First-principles data

According to transition-state theory on r²SCAN+rVV10 (no better than guessing on published processes), the initial uptake of tricarbonyl(trimethylenemethane)ruthenium after the inhibitor (dimethylamino)trimethylsilane (100 Pa; a full layer wherever it stays) on bare Ru(0001) versus amorphous SiO2 with 4.1 Si-CH3 per nm² (precursor at 10 Pa) (remark: this method missed its lab check on sticking probabilities; first steps on ideal surfaces, not a film's selectivity; one patch of a glass that a learned potential made; the slab may have a lower form; this approach missed its lab check on selectivity; uptake on Ru(0001) is rough; uptake on methylated SiO2 may be too low) has a log10 of the uptake rate on Ru(0001) over that on methylated SiO2 (150 °C) of 4.8, a log10 of the uptake rate on Ru(0001) over that on methylated SiO2 (250 °C) of 3.2 and a log10 of the uptake rate on Ru(0001) over that on methylated SiO2 (350 °C) of 2.1.